BaIrMg2 in #63 by r2SCAN => bulk modulus B0 41 GPa
I4InLiO12 in #2 by r²SCAN+rVV10 => bulk modulus B0 40 GPa
AlHf4Si4 in #12 by r2SCAN => bulk modulus B0 153 GPa
Ca2IrZn in #38 by r2SCAN => bulk modulus B0 50 GPa